- uncovered (110) face of molybdenum, surface Mo atom (bonded to H and 10 Mo, and to Si of the adsorbate; 0.1 Å above the adsorbate-free surface's top heavy atom; one of 6 alike) beside intact adsorbed trisilylamine, at a coverage of 0.89/nm²: r2SCAN ΔSCF on r2SCAN+rVV10 geometries (remark: its lab check passed, but had no case like this; partly dissociated, with a bond stretched by over 18%; at best metastable, as a reacted form is lower) Mo 3d5/2 BE (vs. EF, one-point calibration to experiment) 227.69 eV, Mo 3d5/2 binding energy shift relative to the substrate peak -0.20 eV, Mo 3d5/2 core-level shift excluding final-state screening, relative to the same line of the substrate -0.15 eV, core-hole screening contribution to the Mo 3d5/2 BE shift relative to the substrate signal -0.05 eV